DFT results

According to LDA, trigonal Pb1 S2 Zn1 (space group #156) has a ΔH_f of -0.53 eV/atom.